Relaxed structures from a DFT study of a neutral In atom on Ge's site in H-covered Ge(110)

They can include metastable forms and reference structures, such as a clean host or a free molecule. Learned potentials proposed many of the starting structures, and made any amorphous part.

A slab (Ge107H24In), relaxed in r2SCAN+rVV10 with the first 24 atoms held:
132
Lattice="12.0007 0 0 0 11.3144 0 0 0 32.5" pbc="T T F"
H 0 0.889 6
H 4 0.889 6
H 8.001 0.889 6
H 2 3.354 6
H 6 3.354 6
H 10.001 3.354 6
H 0 6.546 6
H 4 6.546 6
H 8.001 6.546 6
H 2 9.011 6
H 6 9.011 6
H 10.001 9.011 6
Ge 0 0 7.257
Ge 4 0 7.257
Ge 8.001 0 7.257
Ge 2 4.243 7.257
Ge 6 4.243 7.257
Ge 10.001 4.243 7.257
Ge 0 5.657 7.257
Ge 4 5.657 7.257
Ge 8.001 5.657 7.257
Ge 2 9.9 7.257
Ge 6 9.9 7.257
Ge 10.001 9.9 7.257
Ge 0 1.415 9.237
Ge 3.999 1.415 9.238
Ge 7.999 1.415 9.238
Ge 2.001 2.829 9.239
Ge 6.001 2.829 9.239
Ge 10.002 2.828 9.237
Ge -0.001 7.072 9.237
Ge 4 7.071 9.239
Ge 7.999 7.072 9.238
Ge 2.002 8.485 9.237
Ge 6.001 8.485 9.238
Ge 10.002 8.486 9.238
Ge 0.003 0.002 11.232
Ge 4.003 0.003 11.233
Ge 8.002 0.002 11.233
Ge 1.999 4.241 11.235
Ge 5.999 4.241 11.236
Ge 9.999 4.241 11.231
Ge 0.002 5.659 11.232
Ge 4.002 5.66 11.237
Ge 8.002 5.66 11.233
Ge 1.999 9.898 11.232
Ge 5.998 9.898 11.232
Ge 9.999 9.899 11.232
Ge 3.998 1.412 13.234
Ge 7.998 1.412 13.233
Ge 11.999 1.413 13.233
Ge 2.004 2.833 13.238
Ge 6.003 2.833 13.24
Ge 10.004 2.832 13.232
Ge 3.998 7.067 13.241
Ge 7.997 7.069 13.233
Ge 11.999 7.069 13.233
Ge 2.005 8.489 13.233
Ge 6.003 8.489 13.234
Ge 10.004 8.49 13.234
Ge 0.007 0.005 15.235
Ge 4.005 0.005 15.238
Ge 8.003 0.006 15.237
Ge 2 4.238 15.244
Ge 5.996 4.239 15.246
Ge 9.998 4.243 15.233
Ge 0.007 5.661 15.235
Ge 8.003 5.661 15.236
Ge 1.999 9.897 15.235
Ge 5.997 9.896 15.236
Ge 9.998 9.899 15.236
Ge 4.005 5.664 15.251
Ge 3.997 1.413 17.242
Ge 7.996 1.416 17.238
Ge 11.999 1.416 17.237
Ge 10.006 2.836 17.234
Ge 0.002 7.067 17.238
Ge 7.994 7.068 17.239
Ge 2.011 8.49 17.238
Ge 6.001 8.489 17.24
Ge 10.007 8.483 17.233
Ge 2.009 2.839 17.256
Ge 6.003 2.84 17.259
Ge 3.997 7.06 17.265
Ge 4.007 0.012 19.247
Ge 9.999 4.243 19.233
Ge 0.012 5.66 19.239
Ge 8.001 5.66 19.239
Ge 1.998 9.9 19.236
Ge 5.996 9.898 19.238
Ge 9.998 9.887 19.234
Ge 0.004 11.312 19.229
Ge 8.01 11.311 19.23
Ge 2.01 4.246 19.263
Ge 5.986 4.248 19.266
Ge 4.007 5.693 19.304
Ge 0.004 1.414 21.215
Ge 4.002 1.437 21.236
Ge 7.993 1.413 21.214
Ge 10.007 2.824 21.22
Ge 0.015 7.068 21.235
Ge 7.982 7.066 21.234
Ge 2.038 8.475 21.217
Ge 5.976 8.474 21.22
Ge 10.006 8.464 21.222
Ge 1.999 2.851 21.272
Ge 6.019 2.855 21.278
Ge 3.997 7.019 21.366
Ge 9.999 4.269 23.172
Ge 0.003 5.61 23.184
Ge 8.002 5.611 23.185
Ge 2 9.915 23.182
Ge 6.004 9.915 23.184
Ge 10.002 9.907 23.181
Ge 0.001 11.294 23.182
Ge 4.005 11.301 23.195
Ge 8.009 11.295 23.182
Ge 1.937 4.168 23.321
Ge 6.064 4.161 23.336
In 4.008 5.708 23.689
H 4.001 0.88 24.449
H 8.022 0.871 24.436
H 11.979 0.871 24.436
H 1.575 3.13 24.407
H 6.465 3.116 24.402
H 10.007 3.358 24.415
H 8.046 6.536 24.418
H 11.948 6.531 24.419
H 1.998 9.022 24.435
H 6.015 9.023 24.437
H 10.007 9.018 24.437
H 3.991 6.784 25.042

A slab (Ge107H24In), relaxed in r2SCAN+rVV10 with the first 24 atoms held:
132
Lattice="12.0007 0 0 0 11.3144 0 0 0 32.5" pbc="T T F"
H 0 0.889 6
H 4 0.889 6
H 8.001 0.889 6
H 2 3.354 6
H 6 3.354 6
H 10.001 3.354 6
H 0 6.546 6
H 4 6.546 6
H 8.001 6.546 6
H 2 9.011 6
H 6 9.011 6
H 10.001 9.011 6
Ge 0 0 7.257
Ge 4 0 7.257
Ge 8.001 0 7.257
Ge 2 4.243 7.257
Ge 6 4.243 7.257
Ge 10.001 4.243 7.257
Ge 0 5.657 7.257
Ge 4 5.657 7.257
Ge 8.001 5.657 7.257
Ge 2 9.9 7.257
Ge 6 9.9 7.257
Ge 10.001 9.9 7.257
Ge -0.001 1.414 9.238
Ge 3.999 1.414 9.238
Ge 8 1.415 9.237
Ge 2.001 2.828 9.237
Ge 6.001 2.828 9.237
Ge 10.001 2.828 9.238
Ge -0.001 7.072 9.239
Ge 3.999 7.072 9.236
Ge 7.999 7.072 9.238
Ge 2.001 8.486 9.24
Ge 6.001 8.486 9.239
Ge 10.001 8.485 9.238
Ge 0.001 0.001 11.232
Ge 4.001 0.002 11.233
Ge 8.002 0.001 11.231
Ge 1.999 4.24 11.232
Ge 5.997 4.24 11.232
Ge 9.999 4.241 11.232
Ge 0.003 5.658 11.233
Ge 4.001 5.66 11.23
Ge 8.001 5.659 11.233
Ge 1.998 9.898 11.237
Ge 5.998 9.899 11.235
Ge 9.999 9.897 11.233
Ge 3.996 1.411 13.235
Ge 7.997 1.411 13.231
Ge 11.998 1.41 13.234
Ge 2.001 2.831 13.234
Ge 6.001 2.831 13.233
Ge 10.002 2.831 13.233
Ge 0 7.067 13.235
Ge 3.997 7.067 13.232
Ge 7.993 7.069 13.234
Ge 2.003 8.49 13.241
Ge 5.999 8.49 13.237
Ge 10.003 8.482 13.231
Ge 4.002 0.002 15.238
Ge 1.998 4.238 15.239
Ge 5.992 4.237 15.237
Ge 9.994 4.25 15.228
Ge 0.006 5.662 15.24
Ge 4.002 5.665 15.236
Ge 7.997 5.663 15.237
Ge 5.994 9.894 15.246
Ge 9.997 9.888 15.234
Ge -0.001 11.311 15.233
Ge 8.007 11.309 15.228
Ge 1.997 9.892 15.253
Ge 3.994 1.409 17.243
Ge 8.011 1.408 17.223
Ge 11.977 1.415 17.227
Ge 1.991 2.82 17.235
Ge 6.016 2.814 17.23
Ge 10.001 2.852 17.232
Ge -0.001 7.072 17.243
Ge 7.988 7.071 17.242
Ge 10.002 8.484 17.24
Ge 3.993 7.043 17.261
Ge 2.01 8.486 17.262
Ge 5.992 8.486 17.253
Ge 8.012 0.007 19.225
Ge 11.99 0.011 19.223
Ge 2.001 4.237 19.225
Ge 5.985 4.23 19.216
Ge 9.993 4.272 19.231
Ge 7.985 5.674 19.249
Ge 9.992 9.884 19.246
Ge 3.997 11.308 19.239
Ge 4.009 5.642 19.258
Ge 0.017 5.676 19.253
Ge 1.973 9.902 19.264
Ge 6.003 9.902 19.255
Ge 3.992 1.416 21.222
Ge 7.999 1.429 21.211
Ge 11.98 1.431 21.211
Ge 1.997 2.831 21.223
Ge 5.999 2.832 21.22
Ge 9.997 2.856 21.214
Ge 10.002 8.471 21.247
Ge 0.004 7.093 21.256
Ge 7.986 7.09 21.252
Ge 1.95 8.561 21.291
Ge 6.057 8.555 21.275
In 3.989 7.004 21.476
Ge 3.991 0.018 23.216
Ge 8.029 0.056 23.219
Ge 11.952 0.069 23.226
Ge 9.995 4.277 23.193
Ge 0.026 5.621 23.204
Ge 7.969 5.622 23.203
Ge 9.992 9.941 23.194
Ge 1.939 10.008 23.238
Ge 6.031 9.995 23.227
Ge 1.958 4.128 23.286
Ge 6.036 4.124 23.287
Ge 4.002 5.424 23.523
H 4 0.957 24.438
H 8.112 0.985 24.445
H 11.846 1.008 24.442
H 1.699 3.122 24.428
H 6.308 3.116 24.423
H 9.996 3.358 24.43
H 0.01 6.509 24.464
H 7.977 6.513 24.461
H 1.941 9.106 24.488
H 6.04 9.093 24.477
H 9.997 9.062 24.46
H 3.994 6.063 24.924

A slab (Ge107H24In), relaxed in r2SCAN+rVV10 with the first 24 atoms held:
132
Lattice="12.0007 0 0 0 11.3144 0 0 0 32.5" pbc="T T F"
H 0 0.889 6
H 4 0.889 6
H 8.001 0.889 6
H 2 3.354 6
H 6 3.354 6
H 10.001 3.354 6
H 0 6.546 6
H 4 6.546 6
H 8.001 6.546 6
H 2 9.011 6
H 6 9.011 6
H 10.001 9.011 6
Ge 0 0 7.257
Ge 4 0 7.257
Ge 8.001 0 7.257
Ge 2 4.243 7.257
Ge 6 4.243 7.257
Ge 10.001 4.243 7.257
Ge 0 5.657 7.257
Ge 4 5.657 7.257
Ge 8.001 5.657 7.257
Ge 2 9.9 7.257
Ge 6 9.9 7.257
Ge 10.001 9.9 7.257
Ge 4 1.413 9.239
Ge 8.001 1.414 9.238
Ge 11.999 1.414 9.238
Ge 2.001 2.826 9.238
Ge 6.002 2.827 9.239
Ge 10.001 2.829 9.239
Ge 0 7.073 9.238
Ge 4 7.075 9.229
Ge 7.998 7.073 9.238
Ge 2.001 8.488 9.239
Ge 6.001 8.488 9.239
Ge 10.001 8.486 9.239
Ge 0.001 0.003 11.234
Ge 4.003 0.003 11.238
Ge 8.003 0.004 11.236
Ge 2.001 4.239 11.232
Ge 5.998 4.239 11.235
Ge 9.998 4.249 11.23
Ge 0.007 5.658 11.233
Ge 4.002 5.659 11.215
Ge 7.998 5.661 11.233
Ge 1.998 9.899 11.236
Ge 6 9.899 11.237
Ge 9.999 9.897 11.236
Ge 3.999 1.414 13.24
Ge 8.003 1.42 13.233
Ge 11.991 1.424 13.228
Ge 2.004 2.836 13.241
Ge 6.003 2.837 13.245
Ge 10.002 2.845 13.232
Ge 0.004 7.062 13.237
Ge 3.999 7.063 13.21
Ge 7.995 7.064 13.239
Ge 2.006 8.489 13.239
Ge 6.002 8.488 13.239
Ge 10.006 8.473 13.229
Ge 4.005 0.006 15.244
Ge 11.985 0.006 15.221
Ge 2.005 4.241 15.248
Ge 9.999 4.239 15.246
Ge 0.009 5.658 15.246
Ge 4.006 5.682 15.22
Ge 8.002 5.658 15.247
Ge 1.98 9.921 15.23
Ge 6.011 9.912 15.235
Ge 10 9.874 15.232
Ge 8.027 11.31 15.224
Ge 5.993 4.24 15.255
Ge 4.004 1.412 17.249
Ge 8.013 1.381 17.234
Ge 11.988 1.387 17.237
Ge 1.99 2.809 17.242
Ge 6.038 2.806 17.247
Ge 3.987 7.118 17.18
Ge 2.004 8.515 17.223
Ge 6.003 8.506 17.232
Ge 10.005 8.475 17.247
Ge 10.008 2.828 17.252
Ge 0.009 7.068 17.25
Ge 7.985 7.065 17.252
Ge 1.92 4.173 19.246
Ge 9.995 4.255 19.246
Ge 0.003 5.648 19.25
Ge 4.007 0.001 19.252
Ge 6.062 4.172 19.252
Ge 8.004 5.645 19.251
In 4.008 5.688 19.311
Ge 2.01 9.882 19.265
Ge 5.991 9.881 19.265
Ge 10.001 9.884 19.251
Ge 0.012 11.304 19.256
Ge 8.006 11.303 19.257
Ge 4.007 1.421 21.242
Ge 1.985 2.807 21.248
Ge 10.007 2.83 21.234
Ge 0.017 7.07 21.248
Ge 7.984 7.07 21.246
Ge 10.006 8.466 21.246
Ge 8.024 1.382 21.272
Ge 11.984 1.392 21.263
Ge 6.043 2.801 21.25
Ge 2.002 8.528 21.316
Ge 6.005 8.52 21.31
Ge 3.993 7.136 21.423
Ge 4.006 0.017 23.232
Ge 2.008 4.245 23.221
Ge 6.001 4.244 23.219
Ge 10.003 4.256 23.209
Ge 0.009 5.631 23.214
Ge 8 5.634 23.214
Ge 10.008 9.874 23.236
Ge 11.962 0.004 23.259
Ge 4.006 5.645 23.34
Ge 1.977 9.978 23.267
Ge 6.024 9.967 23.264
Ge 8.049 11.302 23.263
H 4.007 0.944 24.463
H 8.107 0.911 24.495
H 11.89 0.929 24.49
H 1.966 3.333 24.463
H 6.047 3.338 24.466
H 10.004 3.356 24.459
H 0 6.526 24.469
H 8.007 6.53 24.469
H 10.022 8.962 24.478
H 1.997 9.071 24.513
H 6.004 9.06 24.51
H 4.005 6.353 24.709

A slab (Ge107H24In), relaxed in r2SCAN+rVV10 with the first 24 atoms held:
132
Lattice="12.0007 0 0 0 11.3144 0 0 0 32.5" pbc="T T F"
H 0 0.889 6
H 4 0.889 6
H 8.001 0.889 6
H 2 3.354 6
H 6 3.354 6
H 10.001 3.354 6
H 0 6.546 6
H 4 6.546 6
H 8.001 6.546 6
H 2 9.011 6
H 6 9.011 6
H 10.001 9.011 6
Ge 0 0 7.257
Ge 4 0 7.257
Ge 8.001 0 7.257
Ge 2 4.243 7.257
Ge 6 4.243 7.257
Ge 10.001 4.243 7.257
Ge 0 5.657 7.257
Ge 4 5.657 7.257
Ge 8.001 5.657 7.257
Ge 2 9.9 7.257
Ge 6 9.9 7.257
Ge 10.001 9.9 7.257
Ge 3.999 1.414 9.242
Ge 8.001 1.413 9.239
Ge 11.999 1.413 9.24
Ge 1.999 2.828 9.24
Ge 6.003 2.828 9.239
Ge 10.002 2.83 9.241
Ge 0.002 7.071 9.238
Ge 3.999 7.076 9.224
Ge 7.995 7.073 9.238
Ge 2.001 8.489 9.241
Ge 6 8.489 9.239
Ge 10.003 8.479 9.235
Ge 4.002 0.001 11.239
Ge 1.999 4.241 11.236
Ge 5.996 4.241 11.236
Ge 9.996 4.257 11.229
Ge 0.005 5.665 11.239
Ge 4.002 5.665 11.207
Ge 7.996 5.667 11.236
Ge 1.998 9.895 11.245
Ge 5.998 9.896 11.242
Ge 10 9.885 11.233
Ge 8.011 11.306 11.229
Ge 11.997 11.309 11.233
Ge 3.997 1.41 13.243
Ge 8.019 1.411 13.219
Ge 11.974 1.421 13.221
Ge 1.989 2.817 13.23
Ge 6.021 2.809 13.225
Ge 10.002 2.858 13.232
Ge 3.995 7.048 13.211
Ge 0 7.072 13.245
Ge 7.994 7.071 13.245
Ge 5.996 8.488 13.248
Ge 10.003 8.49 13.246
Ge 2.008 8.489 13.253
Ge 3.998 0.002 15.249
Ge 8.016 0.029 15.235
Ge 11.988 0.036 15.23
Ge 1.998 4.223 15.225
Ge 5.999 4.215 15.217
Ge 9.997 4.255 15.25
Ge 4.014 5.608 15.165
Ge 1.962 9.926 15.244
Ge 6.014 9.921 15.242
Ge 0.016 5.667 15.254
Ge 7.994 5.664 15.251
Ge 9.994 9.903 15.251
Ge 3.995 1.413 17.253
Ge 7.99 1.422 17.258
Ge 11.996 1.422 17.258
Ge 2.009 2.845 17.257
Ge 5.995 2.845 17.257
Ge 10.003 2.843 17.256
In 3.994 7.059 17.274
Ge 8.003 7.087 17.252
Ge 11.994 7.091 17.252
Ge 10.008 8.484 17.252
Ge 1.936 8.564 17.253
Ge 6.087 8.562 17.252
Ge 0.016 5.663 19.248
Ge 3.996 0.004 19.256
Ge 8.014 0.028 19.279
Ge 11.987 0.035 19.285
Ge 1.999 4.219 19.293
Ge 5.998 4.212 19.299
Ge 9.997 4.254 19.26
Ge 7.991 5.661 19.25
Ge 1.965 9.925 19.262
Ge 6.012 9.92 19.263
Ge 9.995 9.904 19.251
Ge 4.012 5.606 19.378
Ge 0.002 7.073 21.246
Ge 7.992 7.074 21.245
Ge 2.007 8.485 21.247
Ge 10.001 8.482 21.244
Ge 3.997 1.413 21.258
Ge 8.023 1.409 21.293
Ge 11.97 1.421 21.292
Ge 1.984 2.811 21.281
Ge 6.022 2.804 21.285
Ge 9.999 2.86 21.277
Ge 3.996 7.047 21.334
Ge 5.993 8.484 21.251
Ge 1.994 4.254 23.249
Ge 6.002 4.253 23.248
Ge 9.995 4.292 23.245
Ge 0.006 5.658 23.229
Ge 7.989 5.661 23.23
Ge 1.996 9.91 23.224
Ge 6 9.909 23.227
Ge 10.002 9.88 23.237
Ge 3.999 11.292 23.226
Ge 11.988 11.282 23.246
Ge 3.999 5.639 23.319
Ge 8.015 11.275 23.25
H 8.017 0.849 24.509
H 3.997 0.875 24.48
H 11.982 0.851 24.508
H 1.954 3.358 24.503
H 6.046 3.361 24.505
H 9.996 3.39 24.495
H 0.014 6.566 24.474
H 7.976 6.571 24.474
H 2.001 9.012 24.476
H 5.993 9.008 24.478
H 10.009 8.965 24.477
H 4 6.457 24.625

A slab (Ge107H24In), relaxed in r2SCAN+rVV10 with the first 24 atoms held:
132
Lattice="12.0007 0 0 0 11.3144 0 0 0 32.5" pbc="T T F"
H 0 0.889 6
H 4 0.889 6
H 8.001 0.889 6
H 2 3.354 6
H 6 3.354 6
H 10.001 3.354 6
H 0 6.546 6
H 4 6.546 6
H 8.001 6.546 6
H 2 9.011 6
H 6 9.011 6
H 10.001 9.011 6
Ge 0 0 7.257
Ge 4 0 7.257
Ge 8.001 0 7.257
Ge 2 4.243 7.257
Ge 6 4.243 7.257
Ge 10.001 4.243 7.257
Ge 0 5.657 7.257
Ge 4 5.657 7.257
Ge 8.001 5.657 7.257
Ge 2 9.9 7.257
Ge 6 9.9 7.257
Ge 10.001 9.9 7.257
Ge 3.999 1.414 9.242
Ge 8.016 1.417 9.23
Ge 11.98 1.422 9.228
Ge 1.987 2.815 9.232
Ge 6.019 2.81 9.229
Ge 10.002 2.849 9.242
Ge 0.001 7.074 9.243
Ge 3.997 7.058 9.226
Ge 7.997 7.074 9.243
Ge 2.005 8.49 9.249
Ge 5.998 8.488 9.247
Ge 10.002 8.489 9.245
Ge 3.998 0.003 11.242
Ge 8.016 0.027 11.233
Ge 11.988 0.033 11.228
Ge 2 4.226 11.217
Ge 5.999 4.22 11.213
Ge 9.999 4.26 11.245
Ge 4.011 5.612 11.171
Ge 0.017 5.669 11.248
Ge 7.992 5.667 11.246
Ge 1.966 9.926 11.239
Ge 6.017 9.922 11.238
Ge 9.997 9.902 11.247
Ge 3.997 1.415 13.246
Ge 2.009 2.847 13.248
Ge 5.997 2.847 13.249
Ge 10.004 2.847 13.249
Ge 8.005 7.09 13.249
Ge 11.995 7.093 13.248
Ge 10.008 8.486 13.25
Ge 7.993 1.424 13.251
Ge 11.997 1.425 13.251
In 3.995 7.066 13.268
Ge 1.935 8.566 13.251
Ge 6.088 8.565 13.251
Ge 0.017 5.668 15.248
Ge 3.999 0.005 15.252
Ge 8.017 0.033 15.274
Ge 11.988 0.039 15.278
Ge 1.999 4.223 15.283
Ge 6.001 4.215 15.29
Ge 9.999 4.257 15.255
Ge 7.994 5.666 15.251
Ge 1.964 9.93 15.26
Ge 6.017 9.925 15.262
Ge 9.996 9.906 15.252
Ge 4.014 5.606 15.366
Ge 3.998 1.412 17.259
Ge 8.021 1.413 17.29
Ge 11.976 1.422 17.288
Ge 1.99 2.818 17.278
Ge 6.022 2.811 17.282
Ge 10.003 2.86 17.274
Ge 0.002 7.074 17.257
Ge 3.997 7.05 17.315
Ge 7.995 7.074 17.257
Ge 2.009 8.491 17.252
Ge 5.997 8.49 17.257
Ge 10.004 8.492 17.257
Ge 4.003 0.002 19.262
Ge 2.002 4.245 19.271
Ge 5.997 4.244 19.272
Ge 9.998 4.261 19.274
Ge 0.007 5.67 19.265
Ge 4.003 5.671 19.323
Ge 7.997 5.671 19.267
Ge 2 9.894 19.261
Ge 5.999 9.894 19.265
Ge 10.002 9.884 19.272
Ge 8.012 11.306 19.279
Ge 11.998 11.309 19.275
Ge 4 1.417 21.258
Ge 8.003 1.415 21.268
Ge 11.999 1.416 21.266
Ge 2 2.831 21.266
Ge 6.004 2.831 21.266
Ge 10.002 2.834 21.262
Ge 0.006 7.071 21.268
Ge 4.001 7.073 21.318
Ge 7.995 7.074 21.269
Ge 2.004 8.492 21.271
Ge 6 8.493 21.274
Ge 10.004 8.479 21.271
Ge 2 4.25 23.248
Ge 6.003 4.251 23.247
Ge 10.001 4.259 23.238
Ge 0.004 5.64 23.24
Ge 8 5.641 23.239
Ge 1.999 9.927 23.24
Ge 6.002 9.928 23.243
Ge 10.002 9.915 23.239
Ge 4.001 11.309 23.236
Ge 8.006 11.305 23.244
Ge 11.998 11.306 23.243
Ge 4.002 5.635 23.284
H 3.999 0.897 24.486
H 8.013 0.886 24.499
H 11.992 0.886 24.498
H 1.985 3.347 24.496
H 6.02 3.349 24.497
H 10.001 3.362 24.491
H 0.001 6.537 24.492
H 8.001 6.537 24.493
H 2.004 9.03 24.494
H 5.998 9.031 24.496
H 10.004 9.021 24.495
H 4.002 6.498 24.56

A slab (Ge107H23In), relaxed in r2SCAN+rVV10 with the first 24 atoms held:
131
Lattice="12.0007 0 0 0 11.3144 0 0 0 32.5" pbc="T T F"
H 0 0.889 6
H 4 0.889 6
H 8.001 0.889 6
H 2 3.354 6
H 6 3.354 6
H 10.001 3.354 6
H 0 6.546 6
H 4 6.546 6
H 8.001 6.546 6
H 2 9.011 6
H 6 9.011 6
H 10.001 9.011 6
Ge 0 0 7.257
Ge 4 0 7.257
Ge 8.001 0 7.257
Ge 2 4.243 7.257
Ge 6 4.243 7.257
Ge 10.001 4.243 7.257
Ge 0 5.657 7.257
Ge 4 5.657 7.257
Ge 8.001 5.657 7.257
Ge 2 9.9 7.257
Ge 6 9.9 7.257
Ge 10.001 9.9 7.257
Ge 0 1.416 9.237
Ge 4 1.416 9.237
Ge 8 1.416 9.237
Ge 2 2.828 9.239
Ge 6 2.828 9.239
Ge 10.001 2.827 9.237
Ge 0 7.073 9.237
Ge 4 7.072 9.238
Ge 8 7.073 9.237
Ge 2 8.484 9.237
Ge 6 8.484 9.237
Ge 10.001 8.484 9.237
Ge 0 0 11.229
Ge 4 0.001 11.231
Ge 8 0 11.229
Ge 2 4.243 11.234
Ge 6 4.243 11.234
Ge 10.001 4.243 11.229
Ge 0 5.658 11.23
Ge 4 5.657 11.232
Ge 8 5.658 11.23
Ge 2.001 9.901 11.229
Ge 6 9.901 11.229
Ge 10.001 9.9 11.23
Ge 0 1.414 13.227
Ge 4 1.413 13.23
Ge 8.001 1.414 13.227
Ge 2 2.828 13.234
Ge 6 2.828 13.234
Ge 10.001 2.829 13.227
Ge 0.001 7.073 13.228
Ge 4 7.072 13.23
Ge 8 7.073 13.228
Ge 2.001 8.488 13.227
Ge 6 8.488 13.227
Ge 10.001 8.488 13.228
Ge 0.001 0.001 15.226
Ge 4 0.001 15.231
Ge 7.999 0.001 15.227
Ge 2.001 4.24 15.236
Ge 6 4.24 15.236
Ge 10.001 4.247 15.223
Ge 0.003 5.657 15.225
Ge 4 5.655 15.229
Ge 7.998 5.657 15.225
Ge 2.001 9.899 15.227
Ge 6 9.9 15.227
Ge 10.001 9.9 15.229
Ge 4 1.416 17.232
Ge 8.003 1.419 17.223
Ge 11.998 1.419 17.223
Ge 2.003 2.832 17.244
Ge 5.998 2.832 17.243
Ge 10.001 2.834 17.219
Ge 0.004 7.067 17.225
Ge 4 7.066 17.23
Ge 7.996 7.067 17.225
Ge 2.003 8.485 17.225
Ge 5.997 8.485 17.225
Ge 10.001 8.473 17.219
Ge 4 0.012 19.234
Ge 10.001 4.236 19.223
Ge 0 5.652 19.224
Ge 4 5.671 19.25
Ge 8.001 5.652 19.224
Ge 1.996 9.911 19.213
Ge 6.004 9.911 19.213
Ge 10 9.877 19.217
Ge 8.011 11.304 19.205
Ge 11.99 11.304 19.205
Ge 2.003 4.244 19.252
Ge 5.998 4.244 19.253
Ge 4 1.428 21.237
Ge 8.015 1.383 21.206
Ge 11.987 1.382 21.206
Ge 1.971 2.815 21.246
Ge 6.03 2.815 21.246
Ge 10.001 2.813 21.212
Ge 0.009 7.063 21.217
Ge 4 7.122 21.244
Ge 7.991 7.063 21.217
Ge 1.992 8.502 21.202
Ge 6.009 8.502 21.202
Ge 10.001 8.466 21.217
Ge 10.001 4.249 23.175
In 4 5.368 23.157
Ge 8.045 5.635 23.188
Ge 11.956 5.635 23.188
Ge 1.997 9.915 23.184
Ge 6.004 9.915 23.184
Ge 10.001 9.889 23.191
Ge 4 11.296 23.197
Ge 8.012 11.285 23.193
Ge 11.989 11.285 23.193
Ge 1.803 4.108 23.334
Ge 6.198 4.108 23.334
H 8.029 0.871 24.442
H 11.972 0.871 24.442
H 10.001 3.363 24.436
H 8.068 6.53 24.443
H 11.933 6.53 24.442
H 2.007 8.991 24.421
H 5.993 8.991 24.421
H 10.001 8.994 24.445
H 4 0.87 24.457
H 1.563 3.098 24.468
H 6.437 3.098 24.468
